First-principles data

compound  space group  system  method  remark  result
Ba3SiO5  I4/mcm  Nb substituting for Si, 1 in 4  r2SCAN  -  net spin magnetisation per cell 1 Bohr magnetons
trigonal HfNb<sub>2</sub>C<sub>3</sub>(10-10) surface  P-3m1, no. 164  11.0 Å slab  HSE06  doubtful  WF 4.21 eV
tetragonal FeNiAu<sub>2</sub>  P4mm, no. 99  -  PBEsol+DMFT  -  largest persistent d-electron local moment in the paramagnet 2.539 Bohr magnetons; max. d-shell μ<sub>inst</sub> 2.744 Bohr magnetons
UCrO4  P21/c  -  PBEsol+U  -  magnetic moment 0.67 μB/atom
orthorhombic La<sub>4</sub>Cu<sub>8</sub>Ge<sub>2</sub>SbP<sub>5</sub>  Fmm2, no. 42  -  PBEsol  -  formation energy -0.72 eV/atom
Pd<sub>5</sub>SnSe<sub>2</sub>  -  Ni<sub>Pd</sub> defect (10-fold site) in a sheet, sublattice concentration 1/20  BEEF-vdW  doubtful: it includes the strain energy of another functional's geometry  ΔE<sub>sub</sub> 0.18 eV
cubic V<sub>6</sub>WGe  Pm-3, no. 200  Mn<sub>W</sub> defect, sublattice concentration 1/4  r²SCAN+rVV10  -  density of states N(E) averaged over approximately E<sub>F</sub> ± 0.4 eV 0.849 states/eV per atom
Y2CuGa  Fm-3m  -  SevenNet-0 (machine-learned potential)  -  V/N 22.2 Å³/atom
Ca3Pd2Au  Cmmm  neutral C interstitial, 24-atom cell  r2SCAN  -  maximum host-atom displacement Δr<sub>max</sub> 0.203 angstrom
monoclinic BaSe<sub>3</sub>  Pc, no. 7  neutral V<sub>Se</sub> defect (site 1 of 3), Se-rich limit, 32-atom supercell  PBEsol  -  energy of formation 0.64 eV
tetragonal ZrWO<sub>4</sub>  I4<sub>1</sub>/amd, no. 141  -  r²SCAN+SOC  -  density of states N(E) averaged over approximately E<sub>F</sub> ± 0.4 eV 0.641 states/eV per atom
HfTi2NbN4  Cmmm  S substituting for N (next to 2 Hf, 2 Nb and 2 Ti), 1 in 16  HSE06  -  ΔE<sub>sub</sub> 2.40 eV
Fe3PtNi2  Cmmm  -  EAM (force field)  -  B<sub>0</sub> 159 GPa
monoclinic TiV<sub>5</sub>  C2/m, no. 12  -  r2SCAN  -  V/N 13.9 Å³/atom
Co5Cu2  Immm  -  r2SCAN  -  magnetic moment 1.32 μB/atom
cubic V<sub>2</sub>CrMn(110) surface  Fm-3m, no. 225  8.1 Å slab  LDA  -  density of states N(E) averaged over approximately E<sub>F</sub> ± 0.2 eV 1.062 states/eV per atom
cubic Rh<sub>2</sub>ZnGe  Fm-3m, no. 225  -  HSE12s  -  calculated band gap 0.00 eV
orthorhombic In<sub>2</sub>AlP<sub>3</sub>(110) surface  Cmc2<sub>1</sub>, no. 36  11.9 Å slab  vdW-DF3-opt1  doubtful: it includes the strain energy of another functional's geometry  surface formation energy 0.76 J/m^2
tetragonal Ti<sub>7</sub>NbMo<sub>2</sub>Ni<sub>2</sub>  I4mm, no. 107  -  PBEsol  -  V/N 15.0 Å³/atom
orthorhombic Pd<sub>3</sub>Cu<sub>3</sub>Au<sub>2</sub>  Cmmm, no. 65  -  r2SCAN  -  density of states N(E) averaged over approximately E<sub>F</sub> ± 0.4 eV 0.479 states/eV per atom
tetragonal LaNi<sub>2</sub>Si<sub>2</sub>  P4/nmm, no. 129  neutral V<sub>La</sub> defect, 30 atoms/cell  PBEsol  -  density of states N(E) averaged over approximately E<sub>F</sub> ± 0.4 eV 0.621 states/eV per atom
orthorhombic ZnGaSnSb<sub>3</sub>  Imm2, no. 44  neutral Sn<sub>Ga</sub> defect, 30-atom simulation cell, with respect to the elemental phases  SevenNet-l3i5 (machine-learned potential)  -  energy of formation 0.35 eV
Ge5Si  R32  Sn substituting for Si, 1 in 8  LDA  doubtful: it includes the strain energy of another functional's geometry  ΔE<sub>sub</sub> 0.29 eV
tetragonal Ni<sub>2</sub>AgAl<sub>3</sub>  P4/mmm, no. 123  -  AM05  -  density of states N(E) averaged over approximately E<sub>F</sub> ± 0.4 eV 0.322 states/eV per atom
CoC4N6  P42/mnm  -  rev-vdW-DF2  doubtful  median photon energy of the optical transitions 5.535 eV
MgCd4SeTe4  Cm  (010) surface, 6.8 Å film  HSE06  -  E<sub>vac</sub> − E<sub>CBM</sub> 3.49 eV
tetragonal Ta<sub>2</sub>WMo<sub>3</sub>N<sub>4</sub>(110) surface  P4mm, no. 99  6.4 Å slab  r2SCAN  -  density of states N(E) averaged over approximately E<sub>F</sub> ± 0.2 eV 0.439 states/eV per atom
tetragonal Mg<sub>4</sub>YAu<sub>5</sub>  P4/mmm, no. 123  Zn<sub>Au</sub> defect (site 1 of 3), sublattice concentration 1/20  AM05  doubtful: it includes the strain energy of another functional's geometry  ΔE<sub>sub</sub> 0.90 eV
orthorhombic MnCo<sub>2</sub>PdNi<sub>4</sub>  Pmmm, no. 47  -  MACE-MPA-0 (machine-learned potential)  -  V/N 11.8 Å³/atom
TaGaOCl4  -  bromine on the chlorine site (BrCl) in a sheet, 1/16 substitution  r²SCAN+SOC  -  ΔE<sub>sub</sub> 0.40 eV
orthorhombic BaSi  Pnma, no. 62  neutral V<sub>Ba</sub> defect, Si-rich limit, 32-atom supercell  LDA  doubtful: it includes the strain energy of another functional's geometry  energy of formation 1.51 eV
trigonal Ti<sub>5</sub>NbAl<sub>2</sub>C<sub>4</sub>  P-3m1, no. 164  Pb<sub>Al</sub> defect, 16.7% Pb doping  vdW-DF2  -  density of states N(E) averaged over approximately E<sub>F</sub> ± 0.4 eV 0.369 states/eV per atom